DFT results

## alpha-Al2O3 (R-3c), interstitial Cu, in its lowest form at each charge
DD-r²SCAN results
remark: the supercell may bias an open shell's anisotropy; not checked against measurements
lowest principal value of the defect elastic dipole, q = +3, Fermi energy at the valence-band maximum (expansion positive): 8.4 eV
median eigenvalue of P_ij for q = +3 and E_F = E_v (positive = lattice expansion): 8.4 eV
most positive principal value of the elastic dipole tensor for charge state +3, Fermi level pinned at the VBM (positive for an expansive defect): 50.8 eV

## O vacancy in a-InGaZnO4, site-averaged
DD-PBE0 results
remark: a learned potential made the glass; not checked against measurements; some of its traps are shallow in r2SCAN, and may ionise in a larger cell
(2+/0) charge transition level below the CBM: 0.27 eV
position of the +2/0 charge-state transition below the conduction band bottom, once each charge state has taken any downhill hop: 0.15 eV
+2/0 thermodynamic charge-state transition level below the conduction band minimum, one site for both charges: 0.41 eV